Calculated properties

BLYP gives cubic GaV4S8 a total magnetic moment per atom of 0.38 μB per atom. When it is measured, the saturation moment per atom is 0.062 μB.
r2SCANh predicts that L12 Fe3Pt (Pm-3m, #221) has a total magnetic moment per atom of 2.42 μB per atom. Experiment gives it a saturation moment per atom of 2.2 μB (Cu3Au (L1_2) type, ordered, extrapolated to 0 K, magnetization).